Task: estimate the r²SCAN with HSE06 band edges result for substitutional Li on the Mg site (Li_Mg) in Mg₆S₅Se (C2/m) (Wyckoff site 4i, x = 0.26, y = 0, z = 0.75) (remark: further charges may be stable).
Answer: 0–0 transition energy for electron capture starting from charge state 0 3.02 eV, E_rel (e⁻ capture at q = 0) 0.59 eV, avg. phonon energy (e⁻ capture at q = 0) 38 meV, lower limit of the Huang-Rhys parameter for electron capture at q = 0 15.6, classical nonradiative multiphonon (NMP) barrier for electron capture in charge state 0 2.49 eV and photoluminescence peak energy for radiative recombination of a conduction-band electron with the defect in charge state 0 2.43 eV

Task: estimate the r²SCAN+rVV10 result for a (010) slab of Se₉V₂ (C2/c) (outermost layer 3 Se, subsurface 2 Se, from the bulk band edges).
Answer: E_vac − E_CBM 4.29 eV

Q: What does DD-RSH-CAM give for substitutional F on the O site (F_O) in BaO₉RbScSi₃ (P2₁/c) (site multiplicity 4, Wyckoff letter e, coordinates 0.1 0.71 0.0)?
A: The (1-/1+) charge transition level above the VBM is 6.92 eV and the (1-/1+) charge transition level below the CBM is 1.79 eV.

Task: estimate the HSE06 hybrid DFT result for a pair made of the O vacancy and substitutional Ca on the Y site (V_O–Ca_Y) in C-type O₃Y₂.
Answer: magnetic moment (q = +1) 0 μ_B, magnetic moment (q = 0) 1 μ_B and magnetic moment (q = -1) 0 μ_B

Task: estimate the r²SCAN+rVV10 result for ClErH (R3̄m) (remark: 4f levels left out).
Answer: exfoliation energy normalised by in-plane area 14.8 meV Å⁻², E_exf per atom 29 meV/atom, monolayer DOS at EF 0.16 per eV per atom, monolayer band overlap 0.56 eV and monolayer work function 3.22 eV

Q: What does r²SCAN+rVV10 give for a (311̄) slab of O₈Pb₂Ti₃ (C2/m) (outermost layer O, subsurface O and Ti)?
A: The surface relaxation Δz of the outer O atoms (relative to the slab center, outward positive) is -0.36 Å.

Q: What does r²SCAN+rVV10 give for La4CoN (C2/m)?
A: The layer height h from lowest to highest nucleus is 2.89 Å, the bulk interlayer spacing is 6.47 Å and the shortest interlayer contact is 4.15 Å.

Q: What does r²SCAN+rVV10 with HSE06 band edges give for In on Hg's site in cinnabar (HgS) (P3221) (in the growth that favours it most)?
A: The ΔEf(q = +1) with the Fermi energy at the VBM is -0.74 eV.

Task: estimate the r²SCAN with HSE06 band edges result for Mg vacancy in MgSO4 (Pnma) (in the growth that favours it most).
Answer: defect formation energy at mid-gap -0.69 eV

Q: What does r2SCAN meta-GGA give for a (0001) slab of Au₂MgScSi₂ (P6̄m2) (outermost layer a half-occupied layer of Mg, subsurface Au)?
A: The E_vac − EF is 3.40 eV.

Q: What does r2SCAN meta-GGA give for Ni and P on each other's sites in tetragonal Ni₃P (charge: 0)?
A: The defect formation energy E_form of a closely spaced antisite pair is 1.96 eV.

Task: estimate the PBE0 result for a pair made of substitutional Sb on the Sn site and substitutional Nb on the Sn site (Sb_Sn–Nb_Sn) in rutile O₂Sn (P4₂/mnm).
Answer: binding energy of the complex (positive means attraction) for Nb_Sn¹⁺ + Sb_Sn¹⁺ -> (Nb_Sn–Sb_Sn)²⁺ -0.30 eV